Simulation summary

1. LiY2TlO [P4/mmm], (211) surface: DFT-r2SCAN surface energy 1.2 J/m2
2. Sr2ZnReO6 [I4/m], (301) surface: DFT-r2SCAN surface energy 1.0 J/m2
3. BaHgS2 [Pmc21], (010) surface: r2SCAN+rVV10 surface energy 0.6 J/m2
4. Ba2IrO5 (barium iridium oxide) [Pnma], (101) slab: r2SCAN+rVV10 surface energy 0.8 J/m2
5. Y-Ni-Al compound Y10NiAl3 [P63/mmc], (11-21) slab: DFT-r2SCAN surface energy 1.2 J/m2
6. Te2O5(101) surface [P21]: DFT-r2SCAN surface energy 0.7 J/m2
7. CaLi2SiO4(100) surface [I-42m]: DFT-r2SCAN surface energy 1.2 J/m2
8. V2Cr2C3 (vanadium chromium carbide) [Cmcm], (131) slab: DFT-r2SCAN surface energy 2.2 J/m2
9. LiHoPd6O8 [Pm-3], (111) surface: r2SCAN+rVV10 surface energy 1.6 J/m2
10. MgNi4As2 (magnesium nickel arsenide) [P42/mnm], (211) slab, ISPIN = 1: DFT-r2SCAN surface energy 1.2 J/m2
11. NaGeN [P63mc], (11-20) surface: DFT-r2SCAN surface energy 0.8 J/m2
12. μ-Fe6Ta7(0001) surface: DFT-r2SCAN surface energy 2.8 J/m2
13. V-Pt compound V5Pt [C2/m], (111) slab: DFT-r2SCAN surface energy 3.0 J/m2
14. ZnSiBi2(101) surface [I-42d]: r2SCAN+rVV10 surface energy 0.7 J/m2
15. Bi2CoFeO6 (bismuth cobalt iron oxide) [P4mm], (110) slab: DFT-r2SCAN surface energy 1.0 J/m2
16. Mn-Cu-Al compound MnCuAl2 [I4/mmm], (100) slab: DFT-r2SCAN surface energy 1.4 J/m2
17. TiSnSb (titanium tin antimonide) [Fddd], (011) slab: DFT-PBEsol surface energy 1.1 J/m2
18. hillite Ca2Zn(PO4)2·2H2O(110) surface: r2SCAN+rVV10 surface energy 0.7 J/m2
19. CsK2Sb [Fm-3m], (111) surface: r2SCAN+rVV10 (remark: may be polar) surface energy 0.4 J/m2
20. NaPF6(210) surface [Fm-3m]: DFT-r2SCAN surface energy 0.2 J/m2
21. rock-salt YAs [Fm-3m], (100) surface: r2SCAN+rVV10 surface energy 0.9 J/m2
22. Co2Sn3S3 (cobalt tin sulfide) [R-3], (31-42) slab, ISPIN = 1: DFT-r2SCAN surface energy 0.9 J/m2
23. CaNi4As3 [Pnma], (201) surface, no spin: DFT-r2SCAN surface energy 0.9 J/m2
24. Ba2Sb2O7(100) surface [Imma]: r2SCAN+rVV10 surface energy 1.8 J/m2
25. Ni-Al compound NiAl3 [Pnma], (001) slab, ISPIN = 1: DFT-r2SCAN surface energy 1.4 J/m2
26. Ga2Ti7O6 (gallium titanium oxide) [C2/m], (30-1) slab: DFT-r2SCAN surface energy 1.3 J/m2
27. InZnPSe(11-23) surface [R3m]: r2SCAN+rVV10 (remark: may be polar) surface energy 0.9 J/m2
28. α-quartz SiO2 [P3221], (01-11) surface: r2SCAN+rVV10 surface energy 1.4 J/m2; vs observed: SiO2 (quartz, P3121): mean surface energy = 0.78 J/m² (powder)
29. chalcopyrite AlAgTe2(102) surface: r2SCAN+rVV10 surface energy 0.5 J/m2
30. half-Heusler NiTiSb(110) surface: DFT-r2SCAN surface energy 1.1 J/m2
31. MnFeB3 (manganese iron boride) [Cmcm], (111) slab: DFT-r2SCAN surface energy 1.9 J/m2
32. SiSe(100) surface [Fm-3m]: r2SCAN+rVV10 surface energy 0.3 J/m2